## RbScZnCl6 (P312, #149)
DFT-HSE06 results
ΔE_f: -1.96 eV/atom

## ZnSiO3 (Amm2)
DFT-HSE06 results
remark: doubtful
hole effective mass m_h* harmonically averaged over directions: 1.777 m_e

## Cd2ZnSe3 (P3m1, #156)
CHGNet 0.3.0 (machine-learned potential) results
min. optical phonon freq. at Γ (imag. as negative): 13.91 cm-1

## MgVFe4 (F-43m, #216), in the unit cell of MgTiFe4
DFT-r2SCAN results
remark: doubtful
min. optical phonon freq. at Γ (imag. as negative): 150.8 cm-1